According to r2SCAN meta-GGA, KPaO2Se in P4mm has an ab-plane effective electron mass of 12 mₑ and an effective electron mass in the c direction of 28 mₑ. According to r2SCAN+rVV10, BiInSe in Pnma has an electron m* (∥ b) of 0.11 mₑ, an effective electron mass in the c direction of 0.11 mₑ and an electron effective mass along [100] of 0.19 mₑ. According to r2SCAN meta-GGA, LiLaZr2N4 in Cmcm has an electron effective mass along [100] of 0.26 mₑ, an electron m* (∥ b) of 0.57 mₑ and an effective electron mass in the c direction of 0.66 mₑ. At the r2SCAN+rVV10 level, Rb2Ba3US6 in C2/m shows a me* at 3° from c of 3.3 mₑ and an electron m* (∥ b) of 30 mₑ. According to r2SCAN+rVV10, C2H10N2O6P2Zn2 in P21/c has a CB effective mass me* at 23° from the a* direction of 1.1 mₑ, an electron m* (∥ b) of 1.7 mₑ and an electron effective mass along [10−1] of 2.2 mₑ. According to r2SCAN meta-GGA, Bi4V2O11 in P-1 has a CB effective mass me* at 16° from the a* direction of 1.1 mₑ, a me* at 9° from [01−1] of 1.4 mₑ and a me* at 20° from [111] of 1.5 mₑ. According to r2SCAN+rVV10, HgSnS in P3m1 has an ab-plane effective electron mass of 0.26 mₑ and an effective electron mass in the c direction of 0.28 mₑ. According to r2SCAN+rVV10, Cs2GeS4 in C2/m has an electron m* (∥ b) of 0.52 mₑ, an electron effective mass at 14° from the normal to the ab plane of 1.7 mₑ and an electron effective mass at 14° from the a axis of 3.2 mₑ. According to r2SCAN meta-GGA, In2TeO6 in P42/mnm has an ab-plane effective electron mass of 0.25 mₑ and an effective electron mass in the c direction of 0.21 mₑ. According to r2SCAN meta-GGA, monoclinic Y2MoO6 has a me* at 4° from c of 5.0 mₑ, a CB effective mass me* at 4° from the a* direction of 34 mₑ and an electron m* (∥ b) of 48 mₑ. According to r2SCAN+rVV10, CrPS3 in Pnma has an electron m* (∥ b) of 0.16 mₑ, an effective electron mass in the c direction of 6.8 mₑ and an electron effective mass along [100] of 35 mₑ. At the r2SCAN+U level, SrCrSn2F8 in Pmmm shows an electron effective mass along [100] of 1.5 mₑ, an effective electron mass in the c direction of 8.0 mₑ and an electron m* (∥ b) of 12 mₑ.